With PBEsol, we obtain for InNaO [P4/mmm] a theoretical density of 5.145 g/cm^3, an average distance from each atom to its closest neighbor of 2.268 Å, a unit-cell edge length a of 3.344 Å, a lattice parameter c of 4.438 Å and an average distance from the Na site to its 2 nearest neighbors of 2.365 Å. Calculations on Ag2VNbO6 [Fm-3m] with r2SCAN yield a theoretical density of 6.601 g/cm^3, an average distance from each atom to its closest neighbor of 2.055 Å, a unit-cell edge length a of 7.711 Å and an average distance from the Ag site to its 12 nearest neighbors of 2.727 Å. With PBEsol, we obtain for Mg3CdF8 [Pmmm] a theoretical density of 3.849 g/cm^3, an average distance from each atom to its closest neighbor of 2.011 Å, a unit-cell edge length a of 3.149 Å, a cell length b of 6.785 Å, a lattice parameter c of 6.810 Å and an average distance from the Cd site to its 6 nearest neighbors of 2.177 Å. With PBE, we obtain for Pb2LaPS6 [C2/m] a theoretical density of 5.343 g/cm^3, an average distance from each atom to its closest neighbor of 2.459 Å, a unit-cell edge length a of 11.45 Å, a cell length b of 6.895 Å, a lattice parameter c of 7.147 Å and a lattice parameter β (conventional cell) of 121.2 °.